DFT results

Crystal & Space group & Theory & me* [m0] \\
\hline
KLiHgSe2 & C2/m & r2SCAN+rVV10 & 0.19 \\